First-principles data

- adsorbate-free Cu(111), surface Cu atom (bonded to 9 Cu, and to O of the adsorbate; 0.1 Å above the adsorbate-free surface's top heavy atom; one of 2 alike) beside the adsorbed product of the step OH* → O* + H* (earlier: OH is adsorbed alone), areal coverage of 1.14 per square nanometer: r2SCAN ΔSCF on r2SCAN+rVV10 geometries (remark: the product may have lower forms) Cu 2p3/2 BE (vs. E_F, one-point calibration to experiment) 932.39 eV, Cu 2p3/2 binding energy shift relative to the substrate peak -0.41 eV, Cu 2p3/2 CLS in the initial-state approximation, relative to the substrate peak -0.11 eV, Cu 2p3/2 XPS shift due to final-state effects, measured from the substrate's own peak -0.30 eV